formula & space group & case & observed & theory & remark & calculated bandgap energy [eV] \\
\hline
CH5NSe2 & Pc & pressurized to 4 GPa & - & HSE06+D3 & - & 1.5 \\
Pb3HfTiMnO9 & P3m1 & - & - & HSE & - & 2.8 \\
MgV2S4 & Fd-3m & spin arrangement: tetrahedral & - & GGA-PBEsol & - & 0.0 \\
K2Ge2Se5 & P2_1/c & - & - & GGA-PBEsol & - & 1.9 \\
YPdSi & P6_3/mmc & - & - & LDA & - & 0.0 \\
Cl & Cmce & - & - & sX-LDA & - & 3.5 \\
magnetite (Fe3O4) & Fd-3m & ε_[110] = +2%, uniaxial & - & HSE & - & 0.0 \\
Ga3AsBi2 & P4/mmm & fixed Ga3PBi2 cell & - & HSE & - & 0.0 \\
SrCd2As2 & P-3m1 & - & - & LDA & - & 0.0 \\
Zr2IrPt3Si4 & P-4m2 & - & - & r²SCAN & - & 0.0 \\
CaYZn2Ga2 & P-3m1 & -1% biaxial strain in the (0001) plane & - & GGA-PBEsol & - & 0.0 \\
C4H8I4Sn & P-42_1c & (110) biaxial strain, ε∥ = +1.5%, ε⊥ = 0 & - & LDA & - & 3.0 \\
AuLi2 & Pnma & - & - & LDA & - & 0.0 \\
Mn5Co & Amm2 & - & - & vdW-DF2 & - & 0.0 \\
W2Co2Ni3 & Cmmm & 120° spin spiral & - & GGA-PBEsol & - & 0.0 \\
Ge2S2SeTe & Pm & (100) biaxial strain, ε∥ = +1.5%, ε⊥ = 0 & - & HSE06+D3(BJ) & - & 0.0 \\
TiMnO3-II & - & biaxially strained by -2.4% in the (0001) plane & - & LAK & - & 1.6 \\
thiourea (CH4N2S) phase VI & Pnma & - & - & HSE06+D3 & - & 4.6 \\
CsYHgSe3 & Cmcm & - & band gap 2.54 eV (orthorhombic, single crystal, (001) face, measured on (001) crystal face) & vdW-DF-C09 & - & 1.5 \\
In4P2BiSb & Pmm2 & - & - & LDA (VWN) & - & 0.0 \\
IrPtCo6Si4 & Pm & biaxially strained by +0.5% in the (001) plane & - & PBEsol+DMFT & - & 0.0 \\
Nb2AlN & P6_3/mmc & biaxially strained by +1.2% in the (10-10) plane & - & HSE & - & 0.0 \\
Ba2SrY3Ag3Sn3 & Imm2 & biaxially strained by -1% in the (100) plane & - & HSE & - & 0.0 \\
ZnCdGe2P2As2 & C2 & +4.5% shear strain between [010] and [100] & - & r²SCAN & - & 0.7 \\
Hf4Se2TeS5 & Cm & - & - & HSE & - & 1.1 \\
PdAg6Au2In3 & P3m1 & - & - & r²SCAN & - & 0.0 \\
Pb5SnZnSe7 & R3m & ε_[0001] = +1%, uniaxial & - & BEEF-vdW & - & 0.6 \\
NaCrS2 & P-3m1 & on the lattice of NaRhS2 & - & revTPSS & - & 1.4 \\
HfTe2 & P63mc & +1.6% biaxial strain in the (0001) plane, other dimensions held & - & r2SCAN+rVV10 & doubtful: the gap is so narrow that the bands may be crossed or inverted & 0.1 \\
YbNi2As2 & I4/mmm & - & - & HSE & - & 0.0 \\
RhPdAs & P-62m & +2% strain along the [0001] axis, no transverse cell relaxation & - & GGA-PBEsol & - & 0.0 \\
YCr2AlO6 & R3 & R3 chemical order, 100% hetero-pairs & - & PBEsol+DMFT & - & 2.6 \\